Calculated properties

We ran r²SCAN on SrMgSn in Pnma and found that its density is 4.31 g/cm³, its cohesive energy is 2.92 eV/atom and its states at Fermi level is 0.02 per eV per atom.
We ran GGA-PBEsol on Yb4Bi3 in I-43d and found that its energy to lift an f electron into the empty bands, in the Hubbard-I limit is 0.9 eV.
We ran r2SCAN+rVV10 on TiSBr in P3m1 and found that its formation energy is -1.47 eV per atom.
When Rb2BeF4 in Pnma is calculated with PBE0, the net magnetic moment is 0.00 μB per atom.
When KHgP in P6_3/mmc is calculated with r2SCAN+rVV10, the net magnetic moment is 0.00 μB per atom.
When NaTmYb2O4 in Cmmm is calculated with r²SCAN, the density is 9.35 g/cm³, the energy above competing phases is 53 meV/atom and the states at Fermi level is 0.21 per eV per atom.
We ran r²SCAN on LiHgInPb in Pmm2 and found that its density is 8.93 g/cm³, its energy above competing phases is 57 meV/atom, its cohesive energy is 1.96 eV/atom and its states at Fermi level is 0.39 per eV per atom.
We ran GGA-PBE on ScTa4B4C in Immm and found that its net magnetic moment is 0.00 μB per atom.
When La2YbSb4 in P-4m2 (U: 5, valence: 2) is calculated with r2SCAN+U, with Yb²⁺ and U = 5 eV, the position of the highest filled 4f level by r2SCAN+U is -0.5 eV.
When EuPtSi in Pnma is calculated with r²SCAN, the net magnetic moment is 0.00 μB per atom.
We ran r2SCAN+rVV10 on K2Pt3Si2S8 in C2/m and found that its formation energy is -0.80 eV per atom.
We ran HSE on Cs3Ca2MgBi3 in Pmmn and found that its computed least direct gap is 1.42 eV.